## La2Ga3Al2 in Cmcm
DFT-r2SCAN results
density of states at the Fermi level: 0.40 per eV per atom

## CaRhGa5 in P4/mmm
DFT-r2SCAN results
density of states at the Fermi level: 0.29 per eV per atom

## IrFeCr2 in Immm
DFT-r2SCAN results
density of states at the Fermi level: 0.74 per eV per atom

## Cu2CaBaAs2 in P-3m1
DFT-r2SCAN results
density of states at the Fermi level: 0.073 per eV per atom

## Sc3SnB in Pm-3m
DFT-r2SCAN results
density of states at the Fermi level: 0.24 per eV per atom

## AlTa5B2 in I4/mcm
DFT-r2SCAN results
density of states at the Fermi level: 0.40 per eV per atom

## Pd21Sr2As6 in Fm-3m
DFT-r2SCAN results
density of states at the Fermi level: 0.28 per eV per atom

## CuPt5Pd6 in Cmmm
DFT-r2SCAN results
density of states at the Fermi level: 1.61 per eV per atom